DFT results

When Ti₈VMo [P4/m, tetragonal] (superlattice period 1 + 1) is calculated with GGA-PBEsol, the formation energy is 0.02 eV per atom.
We ran r2SCAN+rVV10 on CdHgSeS [R3m, rhombohedral] (superlattice period 1 + 1) (remark: doubtful: it includes the strain energy of another functional's geometry) and found that its formation energy is -0.38 eV per atom.
When MoCoRhAl₃ [P4/mmm, tetragonal] (superlattice period 1 + 1) is calculated with LDA (remark: doubtful: it includes the strain energy of another functional's geometry), the formation energy is -0.57 eV per atom.
When Mo₂IrPt₅ [Amm2, orthorhombic] is calculated with GGA-PBEsol, the formation energy is -0.24 eV per atom.
We ran LDA on Hf₄CuZnGa₂ [R3̄m, rhombohedral] (remark: doubtful: it includes the strain energy of another functional's geometry) and found that its formation energy is -0.29 eV per atom.
We ran PET-MAD-S 1.6 (machine-learned potential) on LaCuHgAu [Amm2, orthorhombic] (superlattice period 1 + 1) and found that its formation energy is -0.40 eV per atom.
When AlB2-type WB₂ is calculated with LDA (remark: doubtful: it includes the strain energy of another functional's geometry), the formation energy is -0.14 eV per atom.
When NbPtSe₃Te [P3m1, trigonal] is calculated with rVV10, the formation energy is -0.44 eV per atom.
We ran LDA on SrC₂ [C2/m, monoclinic] and found that its formation energy is 0.12 eV per atom. Experiment gives SrC2 (tetragonal, I4/mmm) a formation enthalpy of -84.5 kJ/mol (298 K).
When Nb₂WAl [P4/mmm, tetragonal] is calculated with PET-MAD-S 1.6 (machine-learned potential), the formation energy is -0.14 eV per atom.
We ran MACE-MPA-0 (machine-learned potential) on Nb₂CrRh [P4/mmm, tetragonal] and found that its formation energy is -0.18 eV per atom.
We ran BEEF-vdW on Hf₄V [C2/m, monoclinic] (remark: doubtful: it includes the strain energy of another functional's geometry) and found that its formation energy is 0.13 eV per atom.
When Mn₂FeIr₂CoAl₂ [P4̄m2, tetragonal] is calculated with HSE06 (remark: doubtful: the cell's symmetry or starting geometry may have kept it from a lower structure), the formation energy is -0.56 eV per atom.
We ran MACE-MPA-0 (machine-learned potential) on MnPd2Si [Cmcm] (remark: doubtful: it relaxed to a cell whose proportions differ from the given one's by over 8%) and found that its formation energy is -0.45 eV per atom.
We ran GGA-PBEsol on alpha-AgGaO2 [R-3m] and found that its formation energy is -1.30 eV per atom.
We ran HSE06 on Ta₂SnMoS₆Se₂ [Pm, monoclinic] (superlattice period 1 + 1) (remark: doubtful: it includes the strain energy of another functional's geometry) and found that its formation energy is -0.69 eV per atom.